Simulation summary

transition-state theory on r²SCAN+rVV10 predicts that the Ru monomer on W(110) with a quarter of the first-layer atoms replaced by Pt (remark: not checked against measurements; the added element's arrangement is assumed; the prefactor is assumed, and may be tenfold off) has a rate per path of exchange with a surface atom (25 °C) of 1.2e-05 s⁻¹, a rate per path of exchange with a surface atom (100 °C) of 0.033 s⁻¹, a rate per path of exchange with a surface atom (250 °C) of 280 s⁻¹ and a rate per path of exchange with a surface atom (400 °C) of 43000 s⁻¹.
ωB97M-V//ωB97X-D3(BJ) gives the gas-phase dissociation AlCl3(py) → AlCl3 + pyridine (py: pyridine) (remark: not checked against measurements) a bond dissociation energy at 0 K of 1.74 eV.
CCSD(T)//PBE0-D3(BJ) gives the gas-phase reaction SnEt2 → SnEt + Et a bond dissociation enthalpy at 298 K of 213.3 kJ/mol.
GGA-PBEsol gives Ta_2 cluster on the bare WC(0001) surface with W as the outermost layer (lowest-energy structure found, unreacted with the surface) (remark: the same calculation in r2SCAN+rVV10 missed its lab check) a binding energy per atom against isolated adatoms (positive if bound) of 0.38 eV, an energy to detach one atom as an isolated adatom of 0.75 eV, an energy per atom relative to the bulk metal of 1.40 eV and a binding energy per atom against free atoms (positive if bound) of 7.54 eV.
r²SCAN+rVV10 gives one Zr atom on a perfect, vacancy-free 1T-PtSe2 ML sheet (freestanding) (adsorbed state, 48-atom supercell of the sheet) (remark: the spin state depends on the k-mesh) a highest filled level relative to the vacuum (on the atom's side) of -4.07 eV and a lowest empty level relative to the vacuum (on the atom's side) of -3.84 eV.
r²SCAN+rVV10 gives a C atom (bonded to 3 H and N; C-N 1.46 Å) of intact adsorbed Hf(NMe2)4 on amorphous Si3N4 with 4.3 NH2 and 4.3 NH per nm² (coverage 0.86 per nm²) (remark: one small patch, and a learned potential made the glass; the surface is metastable, as it has a lower form; a bond of the surface opens) a shortest bond length C-H of 1.09 Å, a longest bond length C-H of 1.10 Å and a height above the adsorbate-free surface's top heavy atom of 0.8 Å.
GGA-PBEsol predicts that a rutile TiO2 supercell (8 formula units) containing 1 oxygen vacancy and 2 Y substituting for Ti ((101) film commensurately strained to a SnO2 substrate, minimum-energy configuration among those examined, P1, ideal rutile crystal axes, single domain, 0 K, all strains held constant) (remark: the same calculation in r2SCAN+rVV10 missed its lab check; r2SCAN+rVV10 missed a lab check of how strain shifts anatase's soft mode; undoped rutile TiO2 comes out much too soft) has a polarization induced by 1 MV/cm (normal to the film, in the softer sense) of 3.47 μC/cm² and an energy density stored at 1 MV/cm (normal to the film, in the softer sense) of 1.72 J/cm³.
RPBE ΔSCF on r²SCAN+rVV10 geometries gives a C atom (in C2H5S; bonded to 3 H and C) of reacted EtSH (split into C2H5S (on Ru) and H (on Ru)) on bare RuAl (110) substrate (surface concentration Γ = 1.00 nm⁻²) (remark: not checked against measurements; other products may be lower) a core-level C 1s binding-energy shift (relative to C bonded to 3 H and C in gaseous EtSH, after adding the adsorbate-free surface's work function) of -1.46 eV.
a collision-limit estimate on r²SCAN-D4//PBE0-D3(BJ) predicts that the gas-phase reaction Se(CF3)Cl → SeCl + CF3 (remark: not checked against measurements) has a log10 of an upper bound on the high-pressure rate constant in s⁻¹ (200 °C) of -7.3, a log10 of an upper bound on the high-pressure rate constant in s⁻¹ (300 °C) of -2.8 and a log10 of an upper bound on the high-pressure rate constant in s⁻¹ (400 °C) of 0.3.
r²SCAN+rVV10 gives TiI4 adsorbed on bare α-Al2O3(0001) (coverage 0.73 per nm², intact) (remark: not checked against measurements; partly dissociated, with a bond stretched by over 18%; at best metastable, as a reacted form is lower in r2SCAN+rVV10) an adsorption energy (negative if bound) of -3.10 eV.
harmonic transition-state theory on optB88-vdW//rev-vdW-DF2 gives breakdown of CH2OH already adsorbed on Hf/N-terminated HfN(100) into CH2* and OH* (remark: the same calculation in rev-vdW-DF2 missed its lab check on barriers; the program warned about an electronic state) a log10 of the forward rate constant in s⁻¹ (200 °C) of 9.5, a log10 of the forward rate constant in s⁻¹ (300 °C) of 10.2, a log10 of the forward rate constant in s⁻¹ (400 °C) of 10.7 and a log10 of the backward rate constant in s⁻¹ (300 °C, per site at unit coverages) of -2.2.
GGA-PBEsol predicts that t-phase ZrO2 (P42/nmc) with 3.12% Ba (cation-site basis) and 1.56% compensating O vacancies (O-site basis) (fully relaxed, single Zr31BaO63 SQS) (remark: not checked against measurements; the cell is held, and may deform if free) has a mean optical permittivity of 5.53.
r²SCAN gives an In atom (bonded to 6 O; 3.75 Å from the defect) at interstitial H (charge -1; as H on metal; nearest metals In at 1.8 Å, In at 2.0 Å, In at 2.9 Å, In at 2.9 Å and In at 3.0 Å) in amorphous oxide of In and Zn in the atomic ratio 1:1 (remark: such values missed their lab check, which had only other elements; a learned potential made the glass; usually not the lowest form at this charge) a quadrupole coupling C_Q of ¹¹⁵In of -132 MHz and a field-gradient asymmetry η of 0.31.
LAK on r²SCAN geometries predicts that an O atom (bonded to 1 In, 1 Ga and 2 Zn; 3.41 Å from the defect) at an O vacancy holding one H (charge +1; as H on metal; the missing O was bonded to 2 In and 2 Zn; nearest metals Zn at 2.0 Å, In at 2.2 Å, Zn at 2.2 Å, In at 2.3 Å and Ga at 3.7 Å) in amorphous indium gallium zinc oxide with an atomic ratio of In:Ga:Zn = 5:1:6 (remark: such values missed their lab check; a learned potential made the glass) has a quadrupole coupling C_Q of ¹⁷O of 0.90 MHz.
HSE06 + transition-state theory with r²SCAN prefactors predicts that oxygen vacancy (V_O) in amorphous indium gallium oxide with In:Ga = 1:1 (structure 6, 180 atoms per cell) (remark: a learned potential made the glass; not checked against measurements) has a log10 of the defect's diffusivity in cm²/s (at 100 °C, Fermi level at the conduction band minimum, with trapping at charge 0) of -19.5, a log10 of the defect's diffusivity in cm²/s (at 200 °C, Fermi level at the conduction band minimum, with trapping at charge 0) of -15.4, a log10 of the defect's diffusivity in cm²/s (at 300 °C, Fermi level at the conduction band minimum, with trapping at charge 0) of -12.7 and a log10 of the defect's diffusivity in cm²/s (at 400 °C, Fermi level at the conduction band minimum, with trapping at charge 0) of -10.9.
GGA-PBEsol gives the band of the Si-O stretch of OH bonded to Si (mixed with the bend of OH bonded to Si; motion of the slab's own bonds; 4 modes per cell) at the reacting site before the step O-H* + InMe3 → O-InMe2* + CH4 on (101)-oriented alpha-cristobalite SiO2 with 4.9 Q3 Si-OH surface sites per nm² (1.6 nm² supercell) (remark: such values missed their lab check in r2SCAN+rVV10) a harmonic wavenumber (intensity-weighted mean) of 905 cm-1.
RPBE + harmonic transition-state theory on rescaled rev-vdW-DF2 geometries and vibrations predicts that inward diffusion of H at the Al/Sc-terminated Al3Sc(111) surface (the most weakly bound atom of an adsorbed layer of 10.3 H atoms/nm² (9 per cell), with the others left on the surface, from its most stable site on the surface to that up to 2.15 Å deep, no tunneling) (remark: not checked against measurements; the saddle leads to a state with another adatom moved) has a log10 of the rate constant in s⁻¹ (200 °C) of 6.6, a log10 of the rate constant in s⁻¹ (300 °C) of 7.8 and a log10 of the rate constant in s⁻¹ (400 °C) of 8.5.
RPBE//rev-vdW-DF2 gives the reaction MoO(OH)* + H* → MoO* + H2O* on Mo(321) (remark: only an estimate, as no saddle converged) an activation barrier from the separately adsorbed reactants of 1.32 eV.
r²SCAN gives the zirconium vacancy (V_Zr) in m-ZrO2 (total magnetic moment 1 μB for q = -3 and 0 μB for q = -4) (remark: one charge is never the lowest (negative U); from an extrapolated curve; such values missed their lab check) a relaxation energy (charge -3, from the geometry of charge -4) of 1.16 eV and a Huang Rhys factor (charge -3, from the geometry of charge -4) of 30.
HSE06 on r²SCAN+rVV10 geometries predicts that the 180° domain wall parallel to (11-20) in Al0.917Y0.083N (wurtzite, P6_3mc) (a-plane (armchair) inversion domain boundary, one random occupation of 240 lattice sites) (remark: not checked against measurements) has a wall energy of 234 mJ/m² and a mean barrier for the wall to move one step, held flat of 269 mJ/m².
optB88-vdW//rev-vdW-DF2 predicts that an adlayer of MeCp on Si-terminated ZrSi2(021) (axes c < a < b) (0.92 nm² cell) (remark: not checked against measurements) has a mean formation energy per adsorbate (1.1 per nm², against CH4(g) and H2(g)) of 5.34 eV, a mean formation energy per adsorbate (2.2 per nm², against CH4(g) and H2(g)) of 5.50 eV, a mean formation energy per adsorbate (3.3 per nm², against CH4(g) and H2(g)) of 5.74 eV, a mean formation energy per adsorbate (4.4 per nm², against CH4(g) and H2(g)) of 5.97 eV and a mean formation energy per adsorbate (5.5 per nm², against CH4(g) and H2(g)) of 6.38 eV.
r²SCAN+rVV10 gives one Sn atom on free-standing monolayer h-BN with a four-atom hole (one N and its three neighbours) whose 6 rim atoms are replaced by O (where it lands, in a periodic sheet of 68 atoms) a highest filled level relative to the vacuum (on the atom's side) of -3.71 eV and a lowest empty level relative to the vacuum (on the atom's side) of -2.30 eV.
r²SCAN+rVV10 gives polar o-HfO2 with 3.12% of the cations replaced by Ba and 1.56% of the O sites left vacant as compensation (one Hf31BaO63 quasi-random supercell as a single-domain (111) film, equibiaxial strain of +1%, Voigt axes set with 1 on the long axis and 3 on the polarization vector counted from the fluorite structure) (remark: not checked against measurements) a piezoelectric constant d33,f of a clamped film (along its normal) of -1.93 pm/V.
RPBE + transition-state theory with r²SCAN vibrations gives the Al adatom on Al/Cu-terminated C2/m CuAl(001) (ideal cut, lowest-energy termination, cell with β = 125°) (remark: the same calculation in r2SCAN missed its lab check on pure metals' adatoms) a log10 of the defect's own diffusion coefficient in cm²/s at 300 °C (along [0-10]) of -6.2, a log10 of the surface mass-transport diffusivity δD in cm³/s at 100 °C (along [0-10], stoichiometric crystal) of -19.7, a log10 of the surface mass-transport diffusivity δD in cm³/s at 300 °C (along [0-10], stoichiometric crystal) of -16.3 and a log10 of the surface mass-transport diffusivity δD in cm³/s at 400 °C (along [0-10], stoichiometric crystal) of -15.4.